First-principles data

Within r²SCAN+rVV10, a Pca2_1 Hf$_{0.5}$Zr$_{0.5}$O$_{2}$ (111) slab in vacuum (8 cation layers) (polar axis c, Hf and Zr in alternate planes, with 4 × (O replaced by 2 F) on each face per 45 Å² cell) (remark: not checked against measurements) is found to have a vacuum level of the positively polarized surface relative to the negatively polarized surface of -1.93 eV and a shift in bulk-based ionization potential from the bare-slab value (averaged over both surfaces) of 1.53 eV. a freestanding polar orthorhombic (Pmn2_1) HfO$_{2}$ (011) slab with 5 cation layers (indexed on a 3.4 × 5.1 × 3.8 Å cell, at +1.5% biaxial strain, bare) was studied in PBEsol on r²SCAN+rVV10 geometries (remark: not checked against measurements; it may have no barrier to the lower form; only metastable), where its vacuum level of the positively polarized surface relative to the negatively polarized surface equals 0.00 eV.